Q: What does r²SCAN give for Hf3Ir3Ti2 (space group P63/mcm, no. 193)?
A: The crystallographic density Dx is 14.36 g/cm^3, the E_compound − E_competing phases is -15 meV atom⁻¹, the cohesive energy Ec is 7.13 eV atom⁻¹ and the electronic density of states at the Fermi level N(EF) is 0.91 per eV per atom.

Q: What does r2SCAN+U+rVV10 give for Cr(OH)F2·H2O (space group Cmc21, no. 36)?
A: The crystallographic density Dx is 2.86 g/cm^3 and the E_compound − E_competing phases is 18 meV atom⁻¹.

Q: What does r²SCAN give for Hg2B2O5 (space group P-1)?
A: The crystallographic density Dx is 6.84 g/cm^3, the E_compound − E_competing phases is 34 meV atom⁻¹ and the cohesive energy Ec is 4.65 eV atom⁻¹.

Task: estimate the r2SCAN+U result for AsFeGe2O8 (space group Cmmm, no. 65).
Answer: crystallographic density Dx 5.85 g/cm^3 and E_compound − E_competing phases 39 meV atom⁻¹